Computed values

Crystal	Space group	Method	Result
triclinic Ca₃AlP₃	P1̄, #2	r2SCAN + spin-orbit coupling	valence spin splitting 0.00 meV; valence spin splitting coefficient α 0.00 eV Å; conduction spin splitting 0.00 meV; conduction spin splitting coefficient α 0.00 eV Å
triclinic C₁₄H₁₆MgN₂O₁₂	P1̄, #2	r2SCAN + spin-orbit coupling	valence spin splitting 0.00 meV; valence spin splitting coefficient α 0.00 eV Å; conduction spin splitting 0.00 meV; conduction spin splitting coefficient α 0.00 eV Å
AlSe	R-3m	r2SCAN + spin-orbit coupling	valence spin splitting 0.00 meV; valence spin splitting coefficient α 0.00 eV Å; conduction spin splitting 0.00 meV; conduction spin splitting coefficient α 0.00 eV Å
triclinic KHSe₃	P1̄, #2	r2SCAN + spin-orbit coupling	valence spin splitting 0.00 meV; valence spin splitting coefficient α 0.00 eV Å; conduction spin splitting 0.00 meV; conduction spin splitting coefficient α 0.00 eV Å
BaSr2CaCl8	Pmmm	r2SCAN + spin-orbit coupling	valence spin splitting 0.00 meV; valence spin splitting coefficient α 0.00 eV Å; conduction spin splitting 0.00 meV; conduction spin splitting coefficient α 0.00 eV Å
orthorhombic CsK₂CdCl₅	Immm, #71	r2SCAN + spin-orbit coupling	valence spin splitting 0.00 meV; valence spin splitting coefficient α 0.00 eV Å; conduction spin splitting 0.00 meV; conduction spin splitting coefficient α 0.00 eV Å
orthorhombic Rb₃VS₄	Pnma, #62	r2SCAN + spin-orbit coupling	valence spin splitting 0.00 meV; valence spin splitting coefficient α 0.00 eV Å; conduction spin splitting 0.00 meV; conduction spin splitting coefficient α 0.00 eV Å
orthorhombic C₄H₂N₂O₄	P2₁2₁2₁, #19	r2SCAN + spin-orbit coupling	valence spin splitting 0.00 meV; conduction spin splitting 0.00 meV
monoclinic C₁₀H₁₀Cl₄OTi₂	P2₁/c, #14	r2SCAN + spin-orbit coupling	valence spin splitting 0.00 meV; valence spin splitting coefficient α 0.00 eV Å; conduction spin splitting 0.00 meV; conduction spin splitting coefficient α 0.00 eV Å
triclinic C₁₂H₁₈O₂	P1̄, #2	r2SCAN + spin-orbit coupling	valence spin splitting 0.00 meV; valence spin splitting coefficient α 0.00 eV Å; conduction spin splitting 0.00 meV; conduction spin splitting coefficient α 0.00 eV Å
orthorhombic RbCaZrF₇	Cmcm, #63	r2SCAN + spin-orbit coupling	valence spin splitting 0.00 meV; valence spin splitting coefficient α 0.00 eV Å; conduction spin splitting 0.00 meV; conduction spin splitting coefficient α 0.00 eV Å
Ca3PBr3	P21/m	r2SCAN + spin-orbit coupling	valence spin splitting 0.00 meV; valence spin splitting coefficient α 0.00 eV Å; conduction spin splitting 0.00 meV; conduction spin splitting coefficient α 0.00 eV Å
orthorhombic Cs₂OsO₅	Fmm2, #42	r2SCAN + spin-orbit coupling	valence spin splitting 0.00 meV; conduction spin splitting 21 meV; conduction spin splitting coefficient α 0.12 eV Å
triclinic C₁₅H₈O₄	P1̄, #2	r2SCAN + spin-orbit coupling	valence spin splitting 0.00 meV; valence spin splitting coefficient α 0.00 eV Å; conduction spin splitting 0.00 meV; conduction spin splitting coefficient α 0.00 eV Å
orthorhombic Sr₂GaAsTe₅	Cmc2₁, #36	r2SCAN + spin-orbit coupling	valence spin splitting 120 meV; conduction spin splitting 21 meV; conduction spin splitting coefficient α 0.77 eV Å
Cs3Rb2NaCl6	C2/m	r2SCAN + spin-orbit coupling	valence spin splitting 0.00 meV; valence spin splitting coefficient α 0.00 eV Å; conduction spin splitting 0.00 meV; conduction spin splitting coefficient α 0.00 eV Å
trigonal ZnHfTeO₆	P3̄1c, #163	r2SCAN + spin-orbit coupling	valence spin splitting 0.00 meV; valence spin splitting coefficient α 0.00 eV Å; conduction spin splitting 0.00 meV; conduction spin splitting coefficient α 0.00 eV Å
monoclinic PdCrO₄	C2/c, #15	r2SCAN + spin-orbit coupling	valence spin splitting 0.00 meV; valence spin splitting coefficient α 0.00 eV Å; conduction spin splitting 0.00 meV; conduction spin splitting coefficient α 0.00 eV Å
monoclinic KSrPSe₄	P2₁/m, #11	r2SCAN + spin-orbit coupling	valence spin splitting 0.00 meV; valence spin splitting coefficient α 0.00 eV Å; conduction spin splitting 0.00 meV; conduction spin splitting coefficient α 0.00 eV Å
monoclinic C₁₆H₁₄CdN₆	P2₁/c, #14	r2SCAN + spin-orbit coupling	valence spin splitting 0.00 meV; valence spin splitting coefficient α 0.00 eV Å; conduction spin splitting 0.00 meV; conduction spin splitting coefficient α 0.00 eV Å
monoclinic CsHS₃	P2₁, #4	r2SCAN + spin-orbit coupling	valence spin splitting 9 meV; conduction spin splitting 0.00 meV; conduction spin splitting coefficient α 0.06 eV Å
trigonal YBiWO₆	P3̄1c, #163	r2SCAN + spin-orbit coupling	valence spin splitting 0.00 meV; valence spin splitting coefficient α 0.00 eV Å; conduction spin splitting 0.00 meV; conduction spin splitting coefficient α 0.00 eV Å
C28H26Cl6N4Pt	P-1	r2SCAN + spin-orbit coupling	valence spin splitting 0.00 meV; valence spin splitting coefficient α 0.00 eV Å; conduction spin splitting 0.00 meV; conduction spin splitting coefficient α 0.00 eV Å
orthorhombic SrCaZnSbP	Cmc2₁, #36	r2SCAN + spin-orbit coupling	valence spin splitting 15 meV; valence spin splitting coefficient α 0.75 eV Å; conduction spin splitting 4 meV